DFT results

V2Zn3O8 [No. 2], at 10 GPa by Hartree-Fock (remark: without LO-TO splitting) => highest zone-center phonon frequency 1054 cm-1
MnPSe [No. 31] by r2SCAN (remark: without LO-TO splitting) => highest zone-center phonon frequency 422 cm-1
AcNaPH [No. 129] by mBEEF => volume 20.8 Å³/atom
Cr2LaSi2C [No. 123], -0.5% uniaxial strain along [001] by PBEsol => density of states within about 0.2 eV of the Fermi level 0.702 states/eV per atom, energy relative to the unstrained cell 0.289 meV/atom, uniaxial stress, positive in tension -1.350 GPa